Simulation summary

Ta2Pt2AlIn [P-4m2] / LDA (remark: doubtful: it includes the strain energy of another functional's geometry) / enthalpy of mixing ΔH_mix from the F-43m end members TaPtAl and TaPtIn 1.839 meV per atom